ordered In0.6Ga0.4P0.6As0.4 (Imm2) | r2SCAN meta-GGA (remark: doubtful: it includes the strain energy of another functional's geometry) | formation enthalpy: -0.39 eV/atom